r2SCAN meta-GGA predicts that a near-interface C vacancy at nitrided SiO2 on the polar faces of 4H-SiC (5.8 Å into the 4H-SiC from interface 2, the C face, (000-1), of 4H-SiC against nitrided SiO2, at a site bonded to 4 Si) (remark: one site in one model; shallow levels aren't counted) has a stable charge with the Fermi level at the VBM of 4H-SiC of 2 e and a stable charge with the Fermi level at the CBM of 4H-SiC of -2 e.